Calculated properties

| Compound | Symmetry | System | Functional | Remark | Result |
|---|---|---|---|---|---|
| ErPdAsP | P4/nmm, No. 129 | - | PBEsol | - | lattice constant a 3.889 Å; lattice constant c 9.464 Å |
| CuCoAs | P4/nmm, No. 129 | - | PBEsol | - | lattice constant a 3.684 Å; lattice constant c 5.639 Å |
| CaMg<sub>2</sub>Au<sub>2</sub> | I4/mmm, No. 139 | lithium-on-magnesium substitution, 1 of 10 replaced | r2SCAN | - | lattice constant a 4.215 Å; lattice constant c 12.41 Å; mean distance from the doped site to its 8 nearest neighbours 2.825 Å; change in volume per atom -0.881 % |
| MnFe<sub>2</sub>Si | Fm-3m, No. 225 | molybdenum-on-manganese substitution, 1 of 8 replaced | PBEsol | - | lattice constant a 5.546 Å; mean distance from the doped site to its 8 nearest neighbours 2.421 Å; change in volume per atom 1.411 % |
| Ag<sub>2</sub>TeSe<sub>4</sub> | Pbam, No. 55 | - | r2SCAN | - | lattice constant a 6.037 Å; lattice constant b 14.62 Å; lattice constant c 3.978 Å |
| NbMoSe<sub>3</sub>Te | Pmn2<sub>1</sub>, No. 31 | - | r²SCAN+D3(BJ) | - | lattice constant a 3.437 Å; lattice constant b 5.952 Å; lattice constant c 13.19 Å; density 6.810 g/cm³; mean distance to the nearest neighbour 2.586 Å; mean spacing of the layers 6.597 Å |
| α-LaB<sub>3</sub>O<sub>6</sub> | - | arsenic-on-oxygen substitution (site 1 of 3), 1 of 36 replaced | HSE06 | - | lattice constant a 10.33 Å; lattice constant b 8.190 Å; lattice constant c 6.845 Å; mean distance from the doped site to its 2 nearest neighbours 2.030 Å; change in volume per atom 5.138 % |
| Zr<sub>4</sub>GaGe<sub>7</sub> | C2, No. 5 | titanium-on-zirconium substitution (next to 10 Ge), 1 of 16 replaced | r2SCAN | - | lattice constant a 5.360 Å; lattice constant b 5.358 Å; lattice constant c 15.29 Å; mean distance from the doped site to its 10 nearest neighbours 2.854 Å; change in volume per atom -0.649 % |
| In<sub>2</sub>PAs | Pmc2<sub>1</sub>, No. 26 | - | r2SCAN | - | lattice constant a 4.236 Å; lattice constant b 7.341 Å; lattice constant c 6.960 Å |
| NbCo<sub>3</sub>Ni<sub>3</sub>Al | Amm2, No. 38 | tin-on-aluminum substitution, 1 of 4 replaced | r2SCAN | - | lattice constant a 4.170 Å; lattice constant b 5.016 Å; lattice constant c 9.048 Å; mean distance from the doped site to its 12 nearest neighbours 2.617 Å; change in volume per atom 1.652 % |
| AuAlClBr3 | - | sheet | r2SCAN | - | lattice constant a 6.389 Å; lattice constant b 6.971 Å; height between the outermost atoms 3.512 Å |
| ScBiSb2Se6 | - | sheet | r2SCAN | - | lattice constant a 4.006 Å; lattice constant b 7.121 Å; height between the outermost atoms 6.805 Å |
| BaLaNiBiO6 | Cm | P substituting for Bi, 1 in 4 | r2SCAN | - | lattice constant a 9.928 Å; lattice constant b 5.720 Å; lattice constant c 5.743 Å; mean distance from the doped site to its 6 nearest neighbours 1.750 Å; change in volume per atom -2.905 % |
| pyrite-type MgO<sub>2</sub> | - | aluminum-on-magnesium substitution, 1 of 16 replaced | r2SCAN | - | lattice constant a 4.823 Å; mean distance from the doped site to its 6 nearest neighbours 1.929 Å; change in volume per atom -0.670 % |
| Cs2TeCl4Br2 | I4/mmm | - | r2SCAN | - | lattice constant a 7.660 Å; lattice constant c 10.59 Å |
| cubic Mo<sub>4</sub>GaS<sub>8</sub> | - | selenium-on-sulfur substitution (3-fold site), with 3.12% selenium | r2SCAN | - | lattice constant a 9.798 Å; mean distance from the doped site to its 3 nearest neighbours 2.456 Å; change in volume per atom 0.478 % |
| Cu<sub>2</sub>ZnAlSe<sub>4</sub> | I-42m, No. 121 | germanium-on-aluminum substitution, 1 of 4 replaced | r2SCAN | - | lattice constant a 5.535 Å; lattice constant c 11.29 Å; mean distance from the doped site to its 4 nearest neighbours 2.417 Å; change in volume per atom 0.210 % |
| LiSbF<sub>6</sub> | R-3, No. 148 | zinc-on-lithium substitution, 1 of 4 replaced | r2SCAN | doubtful | lattice constant a 5.130 Å; lattice constant c 13.79 Å; mean distance from the doped site to its 6 nearest neighbours 2.025 Å |
| Rb<sub>2</sub>CaZnF<sub>6</sub> | Fm-3m, No. 225 | - | r2SCAN | - | lattice constant a 8.539 Å |
| Fe<sub>2</sub>P<sub>2</sub>O<sub>7</sub> | C2/m, No. 12 | - | r2SCAN | - | lattice constant a 6.513 Å; lattice constant b 8.024 Å; lattice constant c 4.688 Å |
| In<sub>4</sub>Ga<sub>2</sub>P<sub>3</sub>As<sub>3</sub> | P-4m2, No. 115 | - | r2SCAN | - | lattice constant a 4.134 Å; lattice constant c 17.64 Å |
| PbNbF<sub>6</sub> | Fm-3m, No. 225 | - | r2SCAN | - | lattice constant a 8.874 Å; density 3.935 g/cm³; mean distance to the nearest neighbour 2.039 Å; shortest distance between two atoms 1.979 Å |
| MnV2ZrO6 | R3 | Cd substituting for V (site 1 of 2), 1 in 8 | r2SCAN | - | lattice constant a 5.235 Å; lattice constant c 14.13 Å; mean distance from the doped site to its 6 nearest neighbours 2.255 Å; change in volume per atom 2.072 % |
| CaY2HfAs4 | P2/m | - | r2SCAN | - | lattice constant a 6.975 Å; lattice constant b 4.043 Å; lattice constant c 7.059 Å |
| HfRh<sub>3</sub>Ge<sub>2</sub> | P6<sub>3</sub>/mmc, No. 194 | tantalum-on-hafnium substitution, 1 of 6 replaced | r2SCAN | - | lattice constant a 4.238 Å; lattice constant c 11.61 Å; mean distance from the doped site to its 14 nearest neighbours 2.919 Å; change in volume per atom -0.542 % |
| InGa<sub>7</sub>Sb<sub>8</sub> | Pmm2, No. 25 | - | r2SCAN | - | lattice constant a 4.376 Å; lattice constant b 8.759 Å; lattice constant c 12.35 Å |
| Y2Si2O7 | P21/m | La substituting for Y, 1 in 8 | HSE06 | - | lattice constant a 5.066 Å; lattice constant b 8.130 Å; lattice constant c 7.389 Å; mean distance from the doped site to its 7 nearest neighbours 2.458 Å; change in volume per atom 1.965 % |
| MoSi<sub>3</sub>C<sub>4</sub> | Cm, No. 8 | - | r2SCAN | - | lattice constant a 10.60 Å; lattice constant b 3.058 Å; lattice constant c 5.518 Å; density 4.290 g/cm³; mean distance to the nearest neighbour 1.892 Å; β of the conventional cell 98.87 ° |
| YbHg<sub>2</sub> | P6/mmm, No. 191 | - | r2SCAN | - | lattice constant a 4.903 Å |
| Ca<sub>2</sub>BiSbO<sub>6</sub> | R-3, No. 148 | tungsten-on-antimony substitution, 1 of 4 replaced | r2SCAN | - | lattice constant a 5.885 Å; lattice constant c 14.02 Å; mean distance from the doped site to its 6 nearest neighbours 1.974 Å; change in volume per atom -0.487 % |
| SiTe | R-3m, No. 166 | nickel-on-silicon substitution, 1 of 14 replaced | r²SCAN+rVV10 | - | lattice constant a 3.803 Å; lattice constant c 24.16 Å; mean distance from the doped site to its 6 nearest neighbours 2.458 Å; change in volume per atom -2.016 % |
| Cd<sub>2</sub>HgZnTe<sub>4</sub> | P-42m, No. 111 | indium-on-zinc substitution, 1 of 4 replaced | r2SCAN | - | lattice constant a 6.512 Å; lattice constant c 6.481 Å; mean distance from the doped site to its 4 nearest neighbours 2.891 Å; change in volume per atom 2.514 % |